Calculations on monoclinic C1 La1 O1 (#12) with HSE yield a cell volume per atom of 17.2 Å3/atom.
Calculations on rhombohedral Cr3 Si2 V3 (#155) with r²SCAN yield a cell volume per atom of 11.9 Å3/atom.
Calculations on cubic Ga1 Pd7 (#225) with r²SCAN yield a cell volume per atom of 14.8 Å3/atom.
Calculations on cubic Cu4 Gd1 In1 (#216) with r²SCAN yield a cell volume per atom of 15.6 Å3/atom.